Simulation summary

r²SCAN+U run on Ni3OF5 (Pmn2_1) finished: elastic constant (C44) = 101 GPa, elastic constant (C55) = 47.8 GPa, elastic constant (C66) = 47.9 GPa
r²SCAN run on Zn4PdMg5 (P4/mmm) finished: elastic constant (C11) = 78.3 GPa, elastic constant (C12) = 58.3 GPa, elastic constant (C13) = 58.3 GPa, elastic constant (C33) = 70.9 GPa, elastic constant (C44) = 57.4 GPa, elastic constant (C66) = 57.5 GPa
r²SCAN+rVV10 run on C14H18MgO6 (P2_1/c) finished: elastic constant (C11) = 27.1 GPa, elastic constant (C12) = 9.9 GPa, elastic constant (C13) = 4.3 GPa, elastic constant (C22) = 55.6 GPa, elastic constant (C23) = 10.2 GPa, elastic constant (C33) = 13.9 GPa
r²SCAN run on orthorhombic perovskite SnSrO3 (Pnma) finished: elastic constant (C44) = 89.2 GPa, elastic constant (C55) = 81.1 GPa, elastic constant (C66) = 95.9 GPa
r²SCAN run on Mn3Zr3Ge2Si (P-62m) finished: elastic constant (C11) = 219 GPa, elastic constant (C12) = 59.7 GPa, elastic constant (C13) = 87.6 GPa, elastic constant (C33) = 208 GPa, elastic constant (C44) = 106 GPa
r²SCAN+U run on CaFe2Sb2P6O24 (R-3) finished: elastic constant (C15) = 2.6 GPa
r²SCAN+rVV10 run on Bi5InCa2 (I4/mmm) finished: elastic constant (C11) = 65.6 GPa, elastic constant (C12) = 39.0 GPa, elastic constant (C13) = 44.2 GPa, elastic constant (C33) = 50.9 GPa, elastic constant (C44) = 18.7 GPa, elastic constant (C66) = 4.5 GPa
r²SCAN run on ZnMg2Y (Cmcm) finished: elastic constant (C44) = 38.0 GPa, elastic constant (C55) = 63.7 GPa, elastic constant (C66) = 47.9 GPa
r²SCAN run on Au2Hf4CN (P-3m1) finished: elastic constant (C11) = 289 GPa, elastic constant (C12) = 121 GPa, elastic constant (C13) = 117 GPa, elastic constant (C33) = 319 GPa, elastic constant (C44) = 57.5 GPa, elastic constant (C14) = -10.5 GPa
r²SCAN run on BaHf(AsO4)2 (C2/m) finished: elastic constant (C46) = -13.6 GPa
r²SCAN+U run on Fe3TiSb2P6O24 (P1) finished: elastic constant (C45) = -0.1 GPa, elastic constant (C46) = 1.0 GPa, elastic constant (C56) = -1.9 GPa
r²SCAN run on KNa2P3O6N3H3·2H2O (P-1) finished: elastic constant (C45) = -0.8 GPa, elastic constant (C46) = -0.9 GPa, elastic constant (C56) = -5.3 GPa
r²SCAN run on InIrBa (C2/m) finished: elastic constant (C44) = 21.8 GPa, elastic constant (C55) = 14.2 GPa, elastic constant (C66) = 36.5 GPa, elastic constant (C15) = 6.4 GPa, elastic constant (C25) = 7.0 GPa, elastic constant (C35) = -12.3 GPa
r²SCAN run on ZnCu6Mn (C2/m) finished: elastic constant (C44) = 95.8 GPa, elastic constant (C55) = 51.3 GPa, elastic constant (C66) = 87.7 GPa, elastic constant (C15) = -28.5 GPa, elastic constant (C25) = -2.9 GPa, elastic constant (C35) = 32.5 GPa
r²SCAN run on MnCe2N3 (Immm) finished: elastic constant (C44) = 125 GPa, elastic constant (C55) = 89.6 GPa, elastic constant (C66) = 86.0 GPa
r²SCAN run on SnPt6Fe (P4/mmm) finished: elastic constant (C11) = 315 GPa, elastic constant (C12) = 198 GPa, elastic constant (C13) = 191 GPa, elastic constant (C33) = 305 GPa, elastic constant (C44) = 81.9 GPa, elastic constant (C66) = 95.4 GPa
r²SCAN run on RbSbF6 (R-3) finished: elastic constant (C11) = 38.6 GPa, elastic constant (C12) = 11.0 GPa, elastic constant (C13) = 5.7 GPa, elastic constant (C33) = 36.0 GPa, elastic constant (C44) = 5.8 GPa, elastic constant (C14) = 0.2 GPa
r²SCAN run on SbP3O9 (Cc) finished: elastic constant (C44) = 20.5 GPa, elastic constant (C55) = 32.2 GPa, elastic constant (C66) = 20.0 GPa, elastic constant (C15) = -5.3 GPa, elastic constant (C25) = 10.7 GPa, elastic constant (C35) = 10.3 GPa
r²SCAN run on Ni5GeP (P4/mmm) finished: elastic constant (C11) = 311 GPa, elastic constant (C12) = 154 GPa, elastic constant (C13) = 170 GPa, elastic constant (C33) = 288 GPa, elastic constant (C44) = 95.9 GPa, elastic constant (C66) = 73.9 GPa
r²SCAN run on Tl4UO11C3 (C2/c) finished: elastic constant (C11) = 30.2 GPa, elastic constant (C12) = 22.2 GPa, elastic constant (C13) = 20.1 GPa, elastic constant (C22) = 50.8 GPa, elastic constant (C23) = 23.2 GPa, elastic constant (C33) = 40.0 GPa
r²SCAN run on Pd6LaCa5 (Cmmm) finished: elastic constant (C11) = 92.2 GPa, elastic constant (C12) = 48.7 GPa, elastic constant (C13) = 42.6 GPa, elastic constant (C22) = 93.2 GPa, elastic constant (C23) = 42.9 GPa, elastic constant (C33) = 99.2 GPa
r²SCAN run on NaPO3 (P-1) finished: elastic constant (C44) = 19.9 GPa, elastic constant (C55) = 29.2 GPa, elastic constant (C66) = 22.8 GPa, elastic constant (C14) = -3.0 GPa, elastic constant (C15) = 6.4 GPa, elastic constant (C16) = 0.9 GPa
r²SCAN run on GaInZnMg2 (P2_1/m) finished: elastic constant (C46) = 8.8 GPa
r²SCAN run on YSe2 (P2_1/c) finished: elastic constant (C46) = 0.8 GPa
r²SCAN run on Bi3KO4Br2 (Amm2) finished: elastic constant (C44) = 17.3 GPa, elastic constant (C55) = 17.0 GPa, elastic constant (C66) = 19.8 GPa
r²SCAN run on Sn2AuLa2 (C2/m) finished: elastic constant (C44) = 50.0 GPa, elastic constant (C55) = 26.7 GPa, elastic constant (C66) = 37.2 GPa, elastic constant (C15) = -2.4 GPa, elastic constant (C25) = 7.7 GPa, elastic constant (C35) = 4.3 GPa
r²SCAN+rVV10 run on C8H10FeN4O6S2 (P-1) finished: elastic constant (C24) = -12.6 GPa, elastic constant (C25) = 3.0 GPa, elastic constant (C26) = -8.4 GPa, elastic constant (C34) = -13.0 GPa, elastic constant (C35) = -6.8 GPa, elastic constant (C36) = -0.2 GPa
r²SCAN run on Al12Cu7Mg2 (P-6) finished: elastic constant (C11) = 195 GPa, elastic constant (C12) = 52.4 GPa, elastic constant (C13) = 88.3 GPa, elastic constant (C33) = 75.4 GPa, elastic constant (C44) = 53.0 GPa
r²SCAN run on CdCu2SiTe2S2 (C2) finished: elastic constant (C11) = 98.3 GPa, elastic constant (C12) = 53.0 GPa, elastic constant (C13) = 41.5 GPa, elastic constant (C22) = 89.5 GPa, elastic constant (C23) = 55.4 GPa, elastic constant (C33) = 97.9 GPa
r²SCAN+rVV10 run on C6H4CuN5 (P-1) finished: elastic constant (C45) = -3.3 GPa, elastic constant (C46) = 3.4 GPa, elastic constant (C56) = -7.7 GPa
r²SCAN run on GaZnScSi (Pmmm) finished: elastic constant (C11) = 188 GPa, elastic constant (C12) = 58.3 GPa, elastic constant (C13) = 50.6 GPa, elastic constant (C22) = 158 GPa, elastic constant (C23) = 61.3 GPa, elastic constant (C33) = 137 GPa
r²SCAN run on TaGaBa2O6 (Fm-3m) finished: elastic constant (C11) = 255 GPa, elastic constant (C12) = 131 GPa, elastic constant (C44) = 122 GPa